First-principles data

Formula & Space group & Theory & Remark & Energy of mixing from HfTiO4 and HfSiO4 in the P21/m structure [meV/atom] \\
\hline
TiHf$_2$SiO$_8$ & Pm, no. 6 & PBE+U & doubtful: it includes the strain energy of another functional's geometry & 53.07 \\